With HSE06 + one-dimensional multiphonon theory, we obtain for a substitutional Ni impurity at the Ti site (NiTi) in rutile TiO2 (net spin 1 μB at charge -1 and 2 μB at charge -2) (remark: depends on the cell's size; such values missed their lab check badly, and real capture can be far faster) a direct non-radiative multiphonon capture cross-section for electrons at 300 K, defect initially in charge state -1 of 3.9e-19 cm², a direct non-radiative multiphonon capture cross-section for electrons at 150 K, defect initially in charge state -1 of 9.2e-20 cm², a direct non-radiative multiphonon capture cross-section for electrons at 450 K, defect initially in charge state -1 of 1.7e-18 cm², a Cn (300 K, direct multiphonon capture, defect charge q = -1 before capture) of 4.9e-12 cm³/s and an Ea of the electron capture cross section around 300 K, defect initially in charge state -1 of 0.08 eV.
Calculations on the reaction cyclo[CH(Si)CHCHCHCH]* → (Cp)* + Si* on Co/Si-terminated CoSi2(110) with harmonic transition-state theory on rev-vdW-DF2 (remark: this method missed its lab check on barriers) yield a log10(k1/s⁻¹), forward step, T = 200 °C of 6.1, a log10(k1/s⁻¹), forward step, T = 300 °C of 7.2, a log10(k1/s⁻¹), forward step, T = 400 °C of 8.1 and a log10(k_rev/s⁻¹) at 300 °C, per site at unit coverages of 8.5.